{"formula": "B3AlN2As2", "sg": "No. 8", "xc": "DFT-PBEsol", "average B-site bond length (first coordination sphere) [Å]": 1.769}